First-principles data

Crystal & Space group & Method & Result \\
\hline
Na$_{3}$AmCl$_{6}$ & R3 & r2SCAN+rVV10 & Bader volume averaged over Na sites 9.2 Å³; Bader volume averaged over Am sites 19.9 Å³; Bader volume averaged over Cl sites 35.0 Å³ \\
TlCu(SO4)2 & P-3 & r2SCAN shifted to the HSE06 gap & static index of refraction (electronic only) 2.32; optical dielectric constant 5.38; refractive index at 589 nm 1.43; birefringence in the long-wavelength limit 0.097; optical anisotropy Δn (589 nm) 0.390; optical absorption edge at 1 μm⁻¹ (direct transitions only) 1.35 eV \\